At the r2SCAN+U+rVV10 level, K2CrCl6 (No. 225) shows a site moments (Cr) of 2.06 μB and a site moments (Cl) of -0.04 μB.
At the r2SCAN+rVV10 shifted to the HSE06 gap level, C8H14AgNO5S (P-1) shows a refractive index at 589 nm (at 26° from b) of 1.62, a refractive index at 589 nm (at 26° from a) of 1.82 and a refractive index at 589 nm (at 4° from c) of 1.89.
At the DFT (r2SCAN) level, NaSb3F10 (No. 173) shows an electron mass (in the ab plane) of 2.2 m_e and an electron mass (along c) of 3.1 m_e.
At the DFT (r2SCAN) level, ZrMnGe2 (No. 129) shows a states at the Fermi level per eV per atom of its element (Zr 4d) of 0.41, a states at the Fermi level per eV per atom of its element (Mn 3d) of 0.55, a states at the Fermi level per eV per atom of its element (Ge 4s) of 0.020 and a states at the Fermi level per eV per atom of its element (Ge 4p) of 0.17.